First-principles data

## α-cristobalite SiO2(101) with a single-silanol density of 4.9 nm⁻², reaction O-SiH2(NEt2)* + NH2 → O-SiH2(NEtCHMe)* + NH3 (hydrogen abstraction by a radical; following O-H* + SiH2(NEt2)2 → O-SiH2(NEt2)* + HNEt2; the grafted Si is bonded to one O of the surface), 1.63 nm² supercell
r2SCAN+rVV10 results
remark: not checked against measurements
net energy change from isolated reactants to isolated products: -0.69 eV
ΔE (separated reactants → adsorbed products, before desorption): -0.85 eV
energy required to desorb the gaseous product: 0.16 eV

## amorphous InGaZnO4 (a-InGaZnO4), O atom (bonded to 3 In and 1 Ga; 3.56 Å from the defect) at an O vacancy holding one H (charge -1; as H on metal; the missing O was bonded to 1 In, 1 Ga and 1 Zn; nearest metals In at 1.5 Å, Ga at 1.6 Å, Ga at 2.6 Å, Ga at 3.5 Å and Ga at 3.6 Å)
LAK on r2SCAN geometries results
remark: such values missed their lab check; a learned potential made the glass; the structure isn't a minimum in HSE06; metals trap two of the electrons, and in HSE06 such forms are almost never as stable as charge +1
electric quadrupole coupling constant C_Q of the O-17 nucleus: -2.17 MHz

## clean (110) surface of molybdenum, reaction MoCl5 → MoCl5* (between the inhibitors) at a full inhibitor layer of pivalic acid (bound by tBuCOOH → C5H9O* + O* + ½ H2; 2.6 per nm²), 1.54 nm² supercell
optB88-vdW//r2SCAN+rVV10 results
remark: not checked against measurements; the adsorbed precursor is ionized, so this holds only at about one per cell; the top may be a constrained point on the way into the layer
activation energy Ea referenced to the adsorbed state: 0.40 eV

## Zn on B's site beside a vacancy of N in free-standing monolayer h-BN
dielectric-dependent range-separated hybrid r2SCAN results
remark: the conduction band edge is a weakly bound state; such values missed their lab check
donor ionization energy (+/0): 7.22 eV
charge-state transition level (0/-) under the CBM: 1.70 eV

## α-Al2O3 (R-3c), Ge on Al's site, in its lowest form at each charge
r2SCAN results
remark: not checked against measurements
P_min (q = -1, EF at VBM), lowest principal value of the elastic dipole tensor Pij (P > 0 for expansion): 9.0 eV
middle principal elastic dipole moment at charge -1, Fermi level at VBM (sign convention: positive expands the crystal): 25.7 eV
P1 in the -1 charge state for EF = Ev (elastic dipole principal values ordered P1 ≥ P2 ≥ P3, positive for dilatation of the crystal): 25.7 eV

## isolated neutral C–Sn atom pair, lowest-lying state found, unrestricted orbitals
scalar-relativistic r2SCAN results
2M_S at R = 0.15 Å: 0.00
2M_S at R = 0.2 Å: 0.00
2M_S at R = 0.25 Å: 0.00
2M_S at R = 0.3 Å: 0.00
2M_S at R = 0.35 Å: 0.00
2M_S at R = 0.4 Å: 0.00

## Si(100)-(2×1) surface with every surface dimer terminated by one H per atom, etch step (*Si)2SiCl2 + HCl(g) → (*Si)SiCl3 + *SiH (HCl breaking the Si-Si back bond; once the site has reacted with 1 HCl), 1.18 nm² surface cell
ωB97M-V//r2SCAN+rVV10 results
remark: not checked against measurements; other bonds change too
reaction energy relative to the separated reactants: 0.97 eV

## the reaction Ru(EtCp)* → Ru(cyclo[C(CHCH3)CHCHCHCH])* + H* on Ru(0001)
harmonic transition-state theory on r2SCAN+rVV10//rev-vdW-DF2 results
remark: the same calculation in rev-vdW-DF2 missed its lab check on barriers
log10 of the forward rate coefficient in s⁻¹ at 200 °C: 6.4
log10 of the forward rate coefficient in s⁻¹ at 300 °C: 7.4
log10 of the forward rate coefficient in s⁻¹ at 400 °C: 8.2
log10(k_rev/s⁻¹) at 300 °C, per site at unit coverages: 5.1

## non-crystalline HfO2 carrying 6.7 OH per nm² of surface, surface Hf atom (bonded to 6 O, and to O of the adsorbate; 3.2 Å below the adsorbate-free surface's top heavy atom) beside intact adsorbed iPrOH, surface concentration Γ = 0.84 nm⁻²
HSE06 ΔSCF on r2SCAN+rVV10 geometries results
remark: its lab check passed, but had no case like this; one small patch, and a learned potential made the glass; its calibration, in a metal, may not carry over; less sure for a transition metal in a compound
Hf 4f7/2 binding energy (referenced to the vacuum level of the adsorbate-free surface, calibrated to one measured line): 20.79 eV

## MoO2Cl2 on clean Si0.5Ge0.5(100)-p(2×2) with buckled dimers, coverage 0.82 per nm², reacted: split into MoO2Cl (on Ge and Si) and Cl (on Si), 1 Mo-Cl bond opened
rev-vdW-DF2//r2SCAN+rVV10 results
remark: the same calculation in r2SCAN+rVV10 missed its lab check; one random arrangement of the alloy; other products may be lower
reactive adsorption energy E_ads vs. gas-phase adsorbate (more negative = stronger binding): -2.62 eV

## gaseous IrCl⁻, quartet, anion of: iridium monochloride
PBE0-D3(BJ)//ωB97X-D3(BJ) results
remark: a ground state's spin is unsure
doublet-state electronic energy with respect to the quartet state: 0.13 eV

## Sb in place of one Si atom 0.5 Å below the Si-terminated tetragonal MoSi2(112) surface
rev-vdW-DF2 results
remark: this method missed its lab check on pure metals
formation energy of substitutional Sb at the Si site relative to SbH3(g) − 3/2 H2(g) and Si(s): -1.54 eV
segregation energy relative to the equivalent site 4.4 Å below the surface (negative if this site is favored): -1.82 eV

## step-and-terrace 4H-SiC(000-1) surface, H-covered, with a step height of one bilayer, reaction SiH3(g) + H* → SiH4(g) (abstraction by a radical) at a surface Si atom at a step's edge, 2.62 nm² surface cell
HSE06-D3(BJ)//r2SCAN+rVV10 results
remark: not checked against measurements
E_ads before reaction (negative = bound): -0.35 eV
E(separated products) − E(separated reactants): -0.06 eV
reaction energy ΔE, separated reactants → adsorbed products (before desorption): -0.36 eV
ΔE_des of the gaseous product: 0.30 eV

## surface reaction C2H6_ads → C2H5_ads + H_ads on CoAl(110), Al/Co termination
optB88-vdW//rev-vdW-DF2 results
remark: not checked against measurements
reaction energy E_rxn, non-interacting separate adsorbates: -0.11 eV

## non-crystalline TiO2 with 4.1 surface OH groups per square nanometer, reaction RuCp2 → Ru(C5H5)* + C5H5* (RuCp2 = bis(cyclopentadienyl)ruthenium), at a gas pressure of 10 Pa, in a 1.46 nm² simulation cell
transition-state theory on rev-vdW-DF2//r2SCAN+rVV10 results
remark: this method missed its lab check on sticking probabilities; a higher saddle may lie on the way; one patch of a glass that a learned potential made; the product can fall back, so it assumes a further step that takes 1 s; the product is barely a minimum; the saddle covers only part of the step; with estimated vibrations
log10(net TOF / s⁻¹) at 150 °C, without competing reactions: -31.8
log10(net TOF / s⁻¹) at 250 °C, without competing reactions: -28.4
log10(net TOF / s⁻¹) at 350 °C, without competing reactions: -26.1
log10(net TOF / s⁻¹) at 450 °C, without competing reactions: -24.4

## gaseous SnH(NH2)3, name: triamidohydridotin
binary-encounter-Bethe (BEB) theory on Hartree-Fock orbitals with an ωB97M-V threshold results
remark: not checked against measurements
rate coefficient for ionization by electron impact (Maxwell–Boltzmann distribution, k_BT_e = 2 eV): 3.2e-16 m³/s
rate coefficient for ionization by electron impact (Maxwell–Boltzmann distribution, k_BT_e = 3 eV): 2.5e-15 m³/s
rate coefficient for ionization by electron impact (Maxwell–Boltzmann distribution, k_BT_e = 5 eV): 1.6e-14 m³/s
rate coefficient for ionization by electron impact (Maxwell–Boltzmann distribution, k_BT_e = 10 eV): 8.1e-14 m³/s

## wurtzite ZnO, O-site N, charge +1, spin 1, about C1 symmetry, nucleus: Zn with 3 O at 1.92 Å and 1 N at 2.19 Å, 2.19 Å from the atom with the most spin, mean of 2 alike
PBEsol on HSE06 geometries results
remark: this charge is never the stable one; the isotropic part lacks core polarization
isotropic part of the zinc-67 hyperfine coupling: -14.3 MHz
⁶⁷Zn anisotropic hyperfine constant b (A∥ = a + 2b): 3.96 MHz

## reaction Rh(MeCp)(chd)* + O* → Rh(cyclo[CH2CHCHCHCHCH])(MeCp)* + OH* on Rh(111), chd: 1,3-cyclohexadiene
harmonic transition-state theory on RPBE//rev-vdW-DF2 results
log10 k_fwd (s⁻¹ per site, unit coverages) at 200 °C: 0.7
log10 k_fwd (s⁻¹ per site, unit coverages) at 300 °C: 2.8
log10 k_fwd (s⁻¹ per site, unit coverages) at 400 °C: 4.2
log10(k_rev/s⁻¹) at 300 °C, per site at unit coverages: -1.7

## Mo3Al (Pm-3n), Al on Mo's site
RPBE + dilute-defect thermodynamics with r2SCAN vibrations results
remark: not checked against measurements
base-10 logarithm of the equilibrium number of defects per lattice site at 400 °C in the stoichiometric compound: -8.4
log10 of the equilibrium defect concentration per lattice site at 400 °C with 0.2 at.% excess Al: -2.7
log10 of the equilibrium defect concentration per lattice site at 400 °C with 0.2 at.% excess Mo: -14.2

## amorphous indium gallium zinc oxide with an atomic ratio of In:Ga:Zn = 3:1:1, O atom (bonded to 1 In, 1 Ga and 1 Zn at 1.87 to 2.10 Å), defect-free, melt-quenched sample 4
HSE06 on r2SCAN geometries results
remark: such values missed their lab check; a learned potential made the glass
electric quadrupole coupling constant C_Q of the O-17 nucleus: 4.42 MHz

## amorphous indium gallium zinc oxide with an atomic ratio of In:Ga:Zn = 2:3:1, In atom (with a share of the trapped electrons; neighbours O at 2.14, 2.18, 2.26 and 2.56 Å; nearest metal Ga at 2.63 Å; 1.39 Å from the defect) at an O vacancy (charge 0; the missing O was bonded to 1 In and 2 Ga; nearest metals In at 1.4 Å, Ga at 2.0 Å, Ga at 2.5 Å, Zn at 3.5 Å and Ga at 3.5 Å)
HSE06 on r2SCAN geometries results
remark: such values missed their lab check, which had only other elements; a learned potential made the glass
¹¹⁵In nuclear quadrupole coupling constant (C_Q): 355 MHz
asymmetry parameter η of the electric field gradient tensor: 0.65

## gas-phase protolysis Pt(CH3)2(cod) + N2H4 → Pt(NH2NH)(CH3)(cod) + CH4, cod: 1,5-cyclooctadiene
transition-state theory with Eckart tunneling on ωB97M-V//ωB97X-D3(BJ) results
remark: this method missed its lab check on rates
log₁₀[k∞(100 °C)/(cm³ molec⁻¹ s⁻¹)]: -35.4
log₁₀[k∞(200 °C)/(cm³ molec⁻¹ s⁻¹)]: -31.3
log₁₀[k∞(300 °C)/(cm³ molec⁻¹ s⁻¹)]: -28.4
log₁₀[k∞(400 °C)/(cm³ molec⁻¹ s⁻¹)]: -26.4

## gaseous ZrBr(OMe)3
PBE0-D3(BJ) results
interatomic distance between the central zirconium atom and the bromine atom of the ligand: 2.550 Å
interatomic distance between the central zirconium atom and the oxygen atom of the ligand: 1.904 Å
intrinsic atomic orbital charge on the central Zr: 1.51 e
Q_Bader of the central Zr: 2.56 e

## HfZrO4 (Pc), Ga on Hf's site, polar orthorhombic phase, Hf and Zr in alternate (001) planes, charge -2, spin 1/2, about C1 symmetry, nucleus: Zr with 7 O at 2.01 to 2.29 Å, 3.46 Å from the atom with the most spin
r2SCAN on HSE06 geometries results
remark: this charge is never the stable one; the isotropic part lacks core polarization; in a test radical the isotropic part was over 25% off the all-electron value
anisotropic component (A∥ − A_iso)/2 of the ⁹¹Zr hyperfine tensor: -0.60 MHz